{"compound": "step in which adsorbed CH2CCH(CH2)O and adsorbed O react to give adsorbed CH2CH(O)CCH and adsorbed OH on Rh(100)", "method": "harmonic transition-state theory on optB88-vdW//rev-vdW-DF2", "remark": "the same calculation in rev-vdW-DF2 missed its lab check on barriers; a lower path, on which other bonds change too, may exist", "log10 of the forward rate constant in s⁻¹ (200 °C, per site at unit coverages)": 1.8, "log10 of the forward rate constant in s⁻¹ (300 °C, per site at unit coverages)": 3.7, "log10 of the forward rate constant in s⁻¹ (400 °C, per site at unit coverages)": 5.0, "log10 of the backward rate constant in s⁻¹ (300 °C, per site at unit coverages)": 0.4}
{"compound": "InP", "space_group": "No. 216", "system": "periodically ordered alloy containing 1 As_P per 8 P lattice sites, electrically neutral F-43m cell of In8P7As, tensile test along [111], fully relaxed apart from the imposed strain", "method": "HSE06 on r2SCAN geometries", "remark": "not checked against measurements; earlier instabilities weren't tested", "ideal tensile strength (estimated at r2SCAN's peak strain) [GPa]": 12.2}
{"compound": "HBr-covered GaAs(110) (6.7 HBr/nm², initially bare)", "system": "in-plane supercell area: 1.35 nm2", "method": "r2SCAN+rVV10", "remark": "a rebuilt layer, which a real surface needn't reach; this method missed its lab check on level shifts", "shift of the vacuum level from the unmodified surface (against the potential deep in the slab) [eV]": -0.44}
{"compound": "wurtzite GaN", "space_group": "P63mc", "system": "Mo on Ga's site, charge +1, spin 1, about C3v symmetry, nucleus: Mo with 4 N at 1.97 to 2.02 Å, part of the defect and with the most spin", "method": "DD-PBE0 on HSE06 geometries", "remark": "transition-metal guests' couplings missed their lab check; the orbital term is left out, and may be large", "isotropic ⁹⁵Mo hyperfine coupling a [MHz]": 67.2, "axial ⁹⁵Mo hyperfine coupling b (A∥ = a + 2b) [MHz]": -4.29}
{"compound": "fluorinated wurtzite ZnO(10-10) with 11.9 F per nm²", "system": "surface Zn atom (bonded to 2 F and O, and to F of the adsorbate; 1.1 Å below the adsorbate-free surface's top heavy atom) beside reacted F2 (split into 2 × F (on Zn)), coverage 0.75 × 10¹⁴ cm⁻²", "method": "PBEsol ΔSCF on r2SCAN+rVV10 geometries", "remark": "its lab check passed, but had no case like this; the surface is metastable, as it has a lower form; other products may be lower", "core-level Zn 2p3/2 binding-energy shift (relative to the substrate's own line) [eV]": 0.96}
{"compound": "O vacancy with added 2 Cl near the interface of SiO2 on Si(001) (model 2)", "system": "d_int = 0.8 Å (in Si, from interface #1)", "method": "HISS", "remark": "one site in one model; one charge is only metastable; includes a wider rearrangement of the stack; the same calculation in HSE06 missed its lab check", "transition level above valence band of Si (+2/0) [eV]": -0.78, "transition level above valence band of Si (+1/0) [eV]": -1.75, "transition level above valence band of Si (0/-1) [eV]": 3.07}
{"compound": "shorted FeCAP made of (001)-oriented Pca21 Hf0.5Zr0.5O2 and W(110) electrodes", "system": "8 cation planes thick, ordered alloy, bcc W strained to fit the film, abrupt single-domain model, polarization counted from cubic fluorite, with 1 O removed for each outermost cation at its top interface, polarized away from the top interface", "method": "PBEsol on r2SCAN+rVV10 geometries", "remark": "not checked against measurements", "out-of-plane electric field in the film (negative if it opposes the polarization) [MV/cm]": 3.3}
{"compound": "Co", "space_group": "No. 194", "system": "uniaxial strain ε_zz, z ⊥ (11-20), ε_xx = ε_yy = ε_xy = 0", "method": "DFT (PBEsol)", "remark": "past the first instability in PBEsol", "magnetic moment (per 2-atom cell, at 30% tensile strain) [μB]": 3.66, "magnetic moment (per 2-atom cell, at 33% tensile strain) [μB]": 3.69, "magnetic moment (per 2-atom cell, at 36% tensile strain) [μB]": 3.72, "magnetic moment (per 2-atom cell, at 39% tensile strain) [μB]": 3.74, "magnetic moment (per 2-atom cell, at 42% tensile strain) [μB]": 3.75, "magnetic moment (per 2-atom cell, at 45% tensile strain) [μB]": 3.77}
{"compound": "a-In–Ga–Zn–O with cation ratio In:Ga:Zn = 5:1:6", "system": "O atom (bonded to 3 In; 2.35 Å from the defect) at interstitial H (charge -1; as a hydroxyl; nearest metals Zn at 2.4 Å, Zn at 2.4 Å, In at 2.6 Å, In at 2.7 Å and Ga at 3.1 Å)", "method": "LAK on r2SCAN geometries", "remark": "such values missed their lab check; a learned potential made the glass; it may ionize in a larger cell; metals trap two of the electrons, and in HSE06 such forms are almost never as stable as charge +1", "quadrupole coupling C_Q of ¹⁷O [MHz]": 4.12}
{"compound": "conversion of one WCl6(g) with 3 Al(CH3)3(g) to W(s), releasing 3 Al(CH3)Cl2(g) and 3 C2H6(g)", "method": "ωB97M-V with measured sublimation enthalpies", "remark": "this method missed its lab check", "reaction enthalpy at 298 K [eV]": -8.65}
{"compound": "P at the coincidence interface of Ir(111) with N-terminated WC-type TaN(0001)", "system": "one solute atom per 1.02 nm², matched at 16:13 surface cells, rotated by 13.9°, TaN strained by 2.7% and 2.7%", "method": "r2SCAN meta-GGA", "remark": "not checked against measurements; an idealized interface, with no sites tried inside the TaN; the fracture surfaces are metastable", "free-surface segregation energy from a substitutional site in bulk Ir (negative if bound) (solute on the Ir fracture surface) [eV]": -3.56}
{"compound": "Si0.5Ge0.5(100) with the buckled-dimer p(2×2) reconstruction, originally bare, with an adsorbed Cl density of 3.3 atoms nm⁻²", "system": "reaction Cl(g) → Cl(surface), in-plane supercell area: 1.23 nm2", "method": "r2SCAN+rVV10", "remark": "this method missed its lab check on metals; one random arrangement of the alloy", "mean reaction energy (from zero up to this coverage) [eV]": -3.93}
{"compound": "an intermediate of the gas-phase ligand exchange Al(C2H5)F2 + Zn(C2H5)2 → Al(C2H5)2F + Zn(C2H5)F", "system": "singlet, with both the old and the new bonds", "method": "ωB97X-D3(BJ)", "Al-F distance (bond that the reaction breaks) [Å]": 1.74, "Al-F Mayer bond order (bond that the reaction breaks)": 0.76, "Zn-C distance (bond that the reaction breaks) [Å]": 2.09, "Zn-C Mayer bond order (bond that the reaction breaks)": 0.62, "Al-C distance (bond that the reaction forms) [Å]": 2.18, "Al-C Mayer bond order (bond that the reaction forms)": 0.47}
{"compound": "gas-phase formation of SiH2(CH2CH3)2 and Zn(C2H5)Cl from SiH2ClCH2CH3 and Zn(C2H5)2 via ligand exchange", "method": "ωB97X-D3(BJ)", "Si-Cl distance (reacting bond in the first reactant) [Å]": 2.06, "Si-Cl Mayer bond order (reacting bond in the first reactant)": 1.11, "Hirshfeld charge on the Si in the first reactant [e]": 0.34, "Zn-C distance (reacting bond in the second reactant) [Å]": 1.96, "Zn-C Mayer bond order (reacting bond in the second reactant)": 0.97, "Hirshfeld charge on the Zn in the second reactant [e]": 0.48}
{"compound": "tetragonal BaTiO3", "space_group": "No. 99", "system": "Ce at the Ti position", "method": "r2SCAN meta-GGA", "remark": "the perfect host is probably unstable at 0 K", "Bader charge of the Ce atom (defect charge 0) [e]": 2.30}
{"compound": "Bi_6 on single-layer WS2", "system": "lowest-energy structure found, unreacted with the surface", "method": "rev-vdW-DF2", "remark": "the same calculation in r2SCAN+rVV10 missed its lab check", "binding energy per atom against isolated adatoms (positive if bound) [eV]": 2.04, "energy to detach one atom as an isolated adatom [eV]": 2.46, "binding energy per atom against free atoms (positive if bound) [eV]": 2.37, "energy to split into adsorbed clusters of 4 and 2 atoms [eV]": 1.23, "energy to split into adsorbed clusters of 3 and 3 atoms [eV]": 2.37}